Computed values

Si3N4/GaN structure with polar interfaces, model's 5 N atoms bonded to three Ga and one H in the GaN in a stack by PBEsol on HSE06 geometries (remark: atoms' shifts narrowly missed their lab check; one small model of the interface) => average initial-state nitrogen 1s core-level binding energy shift with respect to the mean line position within the GaN 0.27 eV, minimum initial-state ΔBE(N 1s) vs. mean line in the GaN interior 0.19 eV, max. initial-state N 1s CLS (vs. GaN-interior average) 0.36 eV
Si2N2O/Si(001) interface, model's 46 N atoms bonded to three Si in the amorphous Si2N2O in a stack by PBEsol on HSE06 geometries (remark: atoms' shifts narrowly missed their lab check; one small model of the interface) => ⟨ΔEB⟩ of N 1s (initial state, zero at the mean line inside the amorphous Si2N2O) 0.12 eV, lowest value of the initial-state N 1s core-level shift (CLS) with the mean line inside the a-Si2N2O layer taken as zero -0.76 eV, max initial-state ΔEB(N 1s) relative to the average EB inside the amorphous Si2N2O 0.79 eV
a-HfO2 between two TaN(001) contacts, model's 12 N atoms bonded to five Ta and one Hf in the electrode in a stack by PBEsol on r2SCAN geometries (remark: atoms' shifts narrowly missed their lab check; one small model of the interface) => mean initial-state N 1s BE shift vs. the mean BE inside the electrode -0.16 eV, lowest N 1s binding energy shift without final-state screening, with zero at the mean line in the electrode interior -0.63 eV, maximum initial-state N 1s core-level shift relative to the mean line inside the electrode 0.18 eV
a-Al2O3 between two TiN(001) contacts (5.2 extra O/nm²), model's 4 N atoms bonded to five Ti and one Al in the electrode in a stack by PBEsol on r2SCAN geometries (remark: atoms' shifts narrowly missed their lab check; one small model of the interface; the stack has a lower, rebuilt form) => mean initial-state N 1s BE shift vs. the mean BE inside the electrode -0.69 eV, lowest N 1s binding energy shift without final-state screening, with zero at the mean line in the electrode interior -0.74 eV, maximum initial-state N 1s core-level shift relative to the mean line inside the electrode -0.64 eV
Al0.25Ga0.75N(0001)–Al2O3 interface structure, model's 4 N atoms bonded to three Al and one Ga in the Al0.25Ga0.75N in a stack by PBEsol on HSE06 geometries (remark: atoms' shifts narrowly missed their lab check; one small model of the interface; the glass has partly ordered) => average initial-state nitrogen 1s core-level binding energy shift with respect to the mean line position within the Al0.25Ga0.75N -0.42 eV, minimum initial-state ΔBE(N 1s) vs. mean line in the Al0.25Ga0.75N interior -0.53 eV, max. initial-state N 1s CLS (vs. Al0.25Ga0.75N-interior average) -0.36 eV